Simulation summary

- amorphous form of InGaZnO4, H atom (of a hydroxyl; nearest O at 0.979 and 1.89 Å; its O has Zn at 2.02 Å (which has 5 O), Zn at 2.08 Å (4 O), In at 2.39 Å (6 O)) at interstitial H (charge +1; as a hydroxyl; nearest metals Zn at 2.4 Å, Zn at 2.5 Å, Zn at 2.5 Å, In at 2.7 Å and Ga at 2.9 Å): LAK on r2SCAN geometries (remark: such values missed their lab check, which had only other elements; a learned potential made the glass) quadrupole coupling C_Q of ²H 0.250 MHz, field-gradient asymmetry η 0.04